{"formula": "monoclinic ZnInGaGeN4", "sg": "Pm", "xc": "DFT (PBEsol)", "mean density of states in a window of roughly ±0.2 eV centred on EF [states/eV per atom]": 0.021}
{"formula": "triclinic Hg3GeO4", "sg": "P1", "xc": "rVV10", "electron effective mass [mₑ]": 0.60}
{"formula": "triclinic Ag2Zn2AlGaTe6", "sg": "P1", "case": "at 1.5 GPa", "xc": "PET-MAD-S 1.6 (machine-learned potential)", "volume [A^3/atom]": 29.1}
{"formula": "tetragonal Fr2CuF5", "sg": "P4/mmm", "xc": "r2SCAN meta-GGA", "volume [A^3/atom]": 22.5}
{"formula": "cubic TiIrCo4", "sg": "F-43m", "xc": "rev-vdW-DF2", "mean density of states in a window of roughly ±0.2 eV centred on EF [states/eV per atom]": 1.290, "spin polarisation in the vicinity of the Fermi level [%]": -61.40, "maximum spin magnetic moment on a single atom [Bohr magnetons]": 1.474}
{"formula": "tetragonal ordered Cd0.25Hg0.75Te", "sg": "P-4m2", "xc": "PBEsol+D3(BJ)", "remark": "without LO-TO splitting", "highest optical phonon frequency at Γ [cm^-1]": 156}
{"formula": "rhombohedral InGa3Te2Se2", "sg": "R3m", "case": "+1% biaxial strain in the (0001) plane", "xc": "r2SCAN+D3(BJ)", "remark": "without LO-TO splitting", "highest optical phonon frequency at Γ [cm^-1]": 286}
{"formula": "monoclinic BaAuO2", "sg": "C2/m", "xc": "mBEEF", "volume [A^3/atom]": 23.7}
{"formula": "rhombohedral PbSc2RuO6", "sg": "R3", "case": "-1% biaxial strain in the (0001) plane", "xc": "r2SCAN meta-GGA", "relative change in the (0001) interplanar spacing [%]": 1.133}
{"formula": "LiZn2GaMg", "sg": "I-4m2", "xc": "HSE06 hybrid DFT", "remark": "doubtful: the cell is unstable against strain in DFT", "elastic constant C11 [GPa]": -44.16, "elastic constant C12 [GPa]": 118.1, "elastic constant C13 [GPa]": 35.93, "elastic constant C33 [GPa]": 77.36, "elastic constant C44 [GPa]": 9.49}
{"formula": "tetragonal SrGeSSe", "sg": "P4/mmm", "xc": "HSE06 hybrid DFT", "mass density [g cm⁻³]": 4.395, "mean NN distance [Å]": 2.905, "lattice parameter a [Å]": 4.200, "c [Å]": 5.809, "average of the 6 shortest interatomic distances from the Ge site [Å]": 2.948}
{"formula": "Be4Se3O", "sg": "Amm2", "xc": "GFN1-xTB (tight binding)", "lowest optical phonon frequency at Γ (imaginary shown as negative) [cm^-1]": -299.8}
{"formula": "Sn2Ge5Si", "sg": "R3m", "xc": "r2SCAN meta-GGA", "volume [A^3/atom]": 25.4}
{"formula": "monoclinic ZrAu2CuZn2", "sg": "C2/m", "xc": "DFT (PBEsol)", "volume [A^3/atom]": 16.0}
{"formula": "tetragonal ordered Sn0.5Ge1.5C3", "sg": "I-4m2", "xc": "MACE-MPA-0 (machine-learned potential)", "remark": "without LO-TO splitting", "highest optical phonon frequency at Γ [cm^-1]": 791}
{"formula": "rhombohedral NaAg2InCl6", "sg": "R3", "case": "-4.5% biaxial strain in the (0001) plane", "xc": "DFT (PBEsol)", "lowest optical phonon frequency at Γ (imaginary shown as negative) [cm^-1]": 42.54, "average ε∞": 3.953, "polarization-averaged long-wavelength refractive index": 1.988}